Simulation summary

With MACE-MPA-0 (machine-learned potential), we obtain for neutral V<sub>La</sub> in LaRhGa<sub>5</sub> (space group P4/mmm) (supercell size: 28 atoms, reference: pure elements) a formation energy of 3.40 eV.
Calculations on neutral Sn<sub>Zn</sub> (next to 2 Sn and 2 Zn) in Sr<sub>2</sub>Zn<sub>5</sub>Sn<sub>3</sub> (space group P4mm) (supercell size: 30 atoms, reference: pure elements) with PET-MAD-S 1.6 (machine-learned potential) yield a formation energy of 0.12 eV.
Calculations on neutral V<sub>S</sub> (next to 1 Be and 3 Zn) in Be<sub>2</sub>Zn<sub>3</sub>S<sub>3</sub>Se<sub>2</sub> (space group R3m) (supercell size: 40 atoms, reference: pure elements) with HSE06 (remark: doubtful: it includes the strain energy of another functional's geometry) yield a formation energy of 3.98 eV.
Calculations on a neutral Ag-on-Sn antisite (site 1 of 2) in Ag12GaSn3 (space group P4/mmm) (32-atom cell, from the pure elements) with PET-OMAD-S (machine-learned potential) yield a formation energy of 0.20 eV.